Formula; Space group; Case; Functional; Remark; Result
wurtzite GaN with substitutional Mg on 6.25% of cations, charge-compensated by N vacancies on 2.08% of the N sublattice; -; fully relaxed, single Ga45Mg3N47 SQS; HSE06; this method missed its lab check; calculated energy band gap (counting any defect levels) 2.06 eV
wurtzite GaN alloyed with Zn and Hf at 16.7% and 16.7% of the cation sites, respectively; -; (0001) film, equibiaxial strain +2%, one SQS realization, cell contents Ga32Zn8Hf8N48; r²SCAN+rVV10; -; "mean Z* of Ga normal to the c axis 2.74 e; average Born effective charge of Ga along the c axis 2.84 e; mean Z* of Zn normal to the c axis 1.96 e; average Born effective charge of Zn along the c axis 2.05 e; mean Z* of Hf normal to the c axis 3.55 e; average Born effective charge of Hf along the c axis 4.29 e"
amorphous oxide with a metal composition of In:Ga:Zn = 3:1:2; -; "O atom (bonded to 2 In and 1 Zn; to 3 In and 1 Zn without the defect; 2.83 Å from the defect) at interstitial H (charge +1; as a hydroxyl; nearest metals Zn at 2.4 Å, In at 2.7 Å, In at 2.7 Å, In at 2.7 Å and Ga at 3.4 Å)"; r2SCAN; "not checked against measurements; a learned potential made the glass; without the cell's charged background, about 0.2 eV higher per unit of positive charge; with the core hole its sign may differ"; "O 1s binding energy shift in the initial-state approximation, relative to the O mean in the pristine film -0.62 eV; O 1s binding energy shift in the initial-state approximation, relative to the same atom without the defect 0.08 eV"
Mo(110) bearing 0.9 terrace Cl per nm²; -; etch step *MoOCl2 + *Cl → MoOCl3(g) (the Mo is an adatom, and takes Cl from the terrace), lateral cell area of 1.12 nm²; RPBE//r²SCAN+rVV10; "not checked against measurements; a structure isn't fully relaxed; the open-shell product is less sure"; E_des (from the most stable adsorbed form found) 2.97 eV
pristine AlN (10-10) facet; -; "C atom (in CH3O; bonded to 3 H and O) of reacted MeOH (split into CH3O (on Al) and H (on N)), at a coverage of 1.08/nm²"; PBEsol ΔSCF on r²SCAN+rVV10 geometries; "its lab check passed, but had no case like this; other products may be lower"; C 1s core-level binding energy (CLBE, from the surface's pre-adsorption vacuum level, aligned to one measured peak) 290.38 eV
non-crystalline InGaZnO4; -; "O atom (bonded to 2 Ga and 1 Zn; 3.68 Å from the defect) at an O vacancy (charge 0; the missing O was bonded to 2 In, 1 Ga and 1 Zn; nearest metals In at 1.8 Å, Zn at 1.9 Å, Ga at 2.2 Å, In at 2.7 Å and Zn at 3.2 Å)"; LAK on r²SCAN geometries; "such values missed their lab check; a learned potential made the glass"; C_Q (e²qQ/h) of ¹⁷O 5.12 MHz
electron ionization of gaseous CF3COOH with neutral loss of CF3 to leave HOCO⁺ and 2 free electrons; -; parent molecule: trifluoroacetic acid; B2GP-PLYP-D3(BJ)//ωB97X-D3(BJ); this method's mean absolute error is over its lab check's limit; 0 K thermochemical threshold energy 11.73 eV
β-silicon nitride; -; arsenic at the nitrogen position, N(6h) site, +2 charge state, off-center As resembling an interstitial-vacancy pair; PBEsol; -; "shortest As–Si distance among the neighbors of As and of its initial site 2.32 angstrom; As–Si bond-stretching force constant (closest Si atom among the neighbours of As and of its original site) 10.9 eV/Å²; distance r(As–Si) to the 2nd nearest of the Si atoms adjacent to As or to its site before relaxation 2.34 angstrom; longitudinal force constant between As and the 2nd nearest of the Si atoms neighboring it or its starting site 9.1 eV/Å²; shortest As–N distance among the neighbors of As and of its initial site 2.45 angstrom; As–N bond-stretching force constant (closest N atom among the neighbours of As and of its original site) -0.9 eV/Å²"
MoSi2; I4/mmm; interstitial W; r2SCAN; "not checked against measurements; may not be converged with the cell's size; it pushes an atom of Mo off its site"; heat of solution of W from bulk tungsten 7.97 eV
formation of 2 hydrogen adatoms from adsorbed H2 on silicon-terminated tetragonal WSi2(112); -; -; RPBE//rev-vdW-DF2; -; "barrier height from the adsorbed reactant to the transition state 0.73 eV; transition-state energy referenced to the vapour-phase reactant 0.75 eV"
reaction HCOOH* → HCO* + OH* on Ru(10-15) precovered with 0.6 cymene per nm²; -; 1.69 nm² cell, cymene: p-cymene; r²SCAN+rVV10//rev-vdW-DF2; "the same calculation in rev-vdW-DF2 missed its lab check on clean surfaces' barriers; an adsorbed state may be short-lived; the search may have missed a lower arrangement of the layer"; barrier height from the adsorbed reactant to the transition state 0.59 eV
Y-substituted rutile TiO2 (8-f.u. supercell, 2 Y_Ti, 1 oxygen vacancy); -; most stable configuration considered, (001) epilayer with -2% biaxial strain, C2 symmetry, undistorted rutile axes ordered so that a ≤ b, one domain, fixed cell, 0 K; LDA; "the same calculation in r2SCAN+rVV10 missed its lab check; a very soft mode makes the permittivity uncertain normal to the film; the cell is polar, so this may be a frozen ferroelectric's response; its symmetry isn't settled; undoped rutile TiO2 comes out much too soft"; "lower bound on the mean static permittivity 38; lower bound on the static permittivity normal to the film 50.0; lower bound on the static permittivity along a 32; lower bound on the static permittivity along b 32; lower bound on the static permittivity along c 50.0"
rutile stannic oxide; -; silver interstitial defect; DD-RSH-CAM + a hydrogenic model with r²SCAN's band mass; "a lower state may be missing; less sure for a partly filled d or f shell; the host's gap may be too wide; this method missed its lab check"; "ε(0/1+) − Ev 4.12 eV; Ec − ε(0/1+) 0.03 eV"
glassy SiO2; -; one Xe atom, deepest energy well in a single cell, centered 3.06 Å from the closest atom of the undisturbed matrix, with a closest contact of 3.18 Å between Xe and O; r²SCAN on r²SCAN+rVV10 geometries; "not checked against measurements; a learned potential made the glass"; solution energy (relative to the free gas, negative if bound) 0.20 eV
an isolated pair of neutral Ga and Br atoms; -; lowest electronic state found, classical scattering by the repulsive part of the potential, by centre-of-mass energy; scalar-relativistic CCSD(T); not checked against measurements; "σMT(E = 100 eV) 3.93 Å²; σMT(E = 300 eV) 2.44 Å²; σMT(E = 1000 eV) 1.37 Å²; σMT(E = 3000 eV) 0.710 Å²"
thermal ALD of TaSi2 on Si-terminated TaSi2(10-12) from Ta((CH3)3CN)(N(CH3)2)3, then SiHCl3, then H2; -; doses: 10 Pa for 2 s then 100 Pa for 10 s then 100 Pa for 10 s, with 5 s purges; a mean-field microkinetic model on r²SCAN+rVV10//rev-vdW-DF2 (worse than guessing on published processes); "this model missed its lab check; growth from the precursor alone may be false; the model has no sink for the precursor's carbon, so any that stays limits growth; saturation is unsure, as dense layers rebuild the surface; no growth of TaSi2, with solid Si3N4 favoured; that may be false, as this functional puts deposition too far uphill"; "net areal density of Si atoms added per cycle at 100 °C 0.00 atoms/nm²; net areal density of Ta atoms added per cycle at 100 °C 0.00 atoms/nm²"